We ran WC on the (0001) Ag3 Au1 surface (P63/mmc, No. 194) (9.6 Å slab) (remark: doubtful: it includes the strain energy of another functional's geometry) and found that its surface energy γ is 1.14 J/m2.
When the (11-20) surface of AuPdSn2 (P-3m1) (8.5 Å film) is calculated with PW91 (remark: doubtful: it includes the strain energy of another functional's geometry), the surface energy γ is 0.77 J/m2.
When the (010) Pb5 S4 Se1 surface (Immm, No. 71) (5.9 Å slab) is calculated with DFT-LDA (remark: doubtful: it includes the strain energy of another functional's geometry), the surface energy γ is 0.26 J/m2.
We ran DFT (r2SCAN) on the (0001) 4H-metallic silver surface (P63/mmc, No. 194) (16.4 Å slab) and found that its surface energy γ is 0.91 J/m2. When Ag (Fm-3m) is measured, the mean surface energy is 1.14 J/m².